Q: What does DD-PBE0 on HSE06 geometries give for Mn on Ga's site next to a vacancy of N in wurtzite GaN (P63mc) (charge 0, spin 5/2, about Cs symmetry, nucleus: Ga with 4 N at 1.92 to 1.96 Å, 3.18 Å from the atom with the most spin, mean of 2 alike) (remark: the isotropic part lacks core polarization)?
A: The A_iso(⁶⁹Ga) is 9.38 MHz and the dipolar hyperfine coupling T(⁶⁹Ga) (A∥ = A_iso + 2T) is 0.71 MHz.

Q: What does DD-PBE0 on HSE06 geometries give for W_Ga in monoclinic gallia (charge +1, spin 1, on the Ga site with 6 O at a mean 2.00 Å, about C1 symmetry, nucleus: Ga with 4 O at 1.82 to 1.87 Å, 3.36 Å from the atom with the most spin) (remark: the isotropic part lacks core polarization)?
A: The A_iso(⁶⁹Ga) is 38.7 MHz and the dipolar hyperfine coupling T(⁶⁹Ga) (A∥ = A_iso + 2T) is 1.62 MHz.